Computed values

Crystal & Symmetry & Case & Functional & Remark & Result \\
\hline
monoclinic aluminum niobate & - & Ta incorporated on the Al sublattice, 1-in-6 replacement & GW (G₀W₀@r2SCAN) & - & theoretical largest spacing between adjacent energy levels near the Fermi level 3.659 eV; theoretical gap between the highest occupied and lowest unoccupied levels 1.425 eV \\
Ta2Nb9 (001) surface & C2/m & 6.2 Å thick film & GGA-PBEsol & - & vacuum work function 3.80 eV \\
In6Al3GaP10 & Pm & - & HSE06 & - & theoretical band gap Eg 1.92 eV \\
Ta2NbN3 & P63/mmc & neutral Ta-site vacancy, 48-atom cell, chemical potentials of the pure elements & HSE06 & doubtful: it includes the strain energy of another functional's geometry & formation enthalpy 3.14 eV \\
Cd6MgMnS4Se4 & P2/m & - & r²SCAN & - & volume 21.0 Å3/atom \\
Ba2La6Te3S5 & Imm2 & - & vdW-DF3-opt2 & doubtful: it includes the strain energy of another functional's geometry & E_f -1.95 eV per atom \\
ZrIr5P & P4/mmm & Nb incorporated on the Zr sublattice, 1-in-4 replacement & GGA-PBEsol & - & energy of substitution 0.25 eV \\
rock-salt zirconium nitride & Fm-3m & - & LDA & - & DOS near EF (about ±0.4 eV) 0.316 states/eV per atom \\
BaAg2Al & R-3m & - & optB88-vdW & doubtful: it includes the strain energy of another functional's geometry & E_f -0.28 eV per atom \\
Hf2PdNi3Al2 (11-20) surface & P3m1 & 4.1 Å thick film & r2SCAN+rVV10 & - & surface energy per unit area 2.30 J/m2 \\
Pd4Au3 (001) surface & Immm & 9.9 Å thick film & HSE06 & - & theoretical band gap Eg 0.00 eV \\
Y2TaNbO8 & C2 & - & GGA-PBEsol & - & electron band mass 2.39 m₀ \\
SrAu2Zn2 & I4/mmm & - & OFR2 & - & DOS near EF (about ±0.2 eV) 0.414 states/eV per atom \\
Ce2N2Se (10-11) surface & P-3m1 & 6.1 Å thick film & PET-OMat-S (machine-learned potential) & - & surface energy per unit area 1.04 J/m2 \\
KGeO6I & P312 & (11-20) surface, 7.6 Å film & HSE06 & - & E_vac − E_VBM 7.65 eV \\
Au8Zn2Sn (110) surface & C2/m & 7.7 Å thick film & optB88-vdW & doubtful: it includes the strain energy of another functional's geometry & surface energy per unit area 0.81 J/m2 \\
Au3SnBi3 & - & (10-11) film, about 14 Å thick (on the ordered crystal's own axes), with Sb for the outermost Bi & r²SCAN & - & vacuum work function 4.48 eV \\
GaAl2As3 & Pmn21 & - & HISS & - & theoretical band gap Eg 2.28 eV \\
Li2ZnSi & F-43m & (110) surface, 8.5 Å film & optPBE-vdW & - & vacuum work function 3.27 eV \\
Au5In3 & Cmcm & Pb incorporated on the In sublattice (7-fold site), 1-in-12 replacement & vdW-DF-C09 & - & DOS near EF (about ±0.4 eV) 0.315 states/eV per atom \\
Sr3Al2Sn2 (100) surface & Immm & 8.9 Å thick film & PET-OMat-S (machine-learned potential) & - & surface energy per unit area 0.71 J/m2 \\
BaSrPt & F-43m & Al incorporated on the Pt sublattice, 1-in-8 replacement & r²SCAN & - & a-axis lattice constant 7.601 Å; doped-site bond distance d_avg, averaged over the 8 nearest neighbours 3.388 Å; relative change in volume per atom 2.886 % \\
Ru11Rh3 & P3m1 & - & GGA-PBEsol & - & DOS near EF (about ±0.4 eV) 0.928 states/eV per atom \\
silver tetrabromomercurate (Ag2HgBr4) & I-42m & - & GGA-PBEsol & - & hole effective mass (harmonic mean over directions) 0.611 m₀; Voigt–Reuss–Hill shear modulus 3.66 GPa; VRH Young's modulus 9.85 GPa; second-order elastic constant C11 12.46 GPa; second-order elastic constant C12 8.40 GPa \\